First-principles data

We ran r²SCAN on TiTa2Sn (Cmcm, No. 63) and found that its electron occupation of the 3d subshell per titanium atom is 2.9, its occupied Ti 3d band center relative to the Fermi level is -1.36 eV, its electron occupation of the 5d subshell per tantalum atom is 4.0, its occupied Ta 5d band center relative to the Fermi level is -1.85 eV, its electron occupation of the 5s subshell per tin atom is 1.4 and its occupied Sn 5s band center relative to the Fermi level is -7.95 eV.